Computed values

PET-OMat-S (machine-learned potential) run on B19 IrW (Pmma), biaxially strained by +0.75% in the (100) plane finished: frequency of the lowest Γ-point optical mode (negative values denote imaginary frequencies) = 83.87 cm^-1